Simulation summary

Calculations on Zr4Ca3SrO12 (P-42m) with rigid-ion Morse (force field) (remark: doubtful: the cell and its end members may not have kept one structure) yield an enthalpy of mixing ΔH_mix from the I4/mcm end members SrZrO3 and CaZrO3 of 3.426 meV per atom.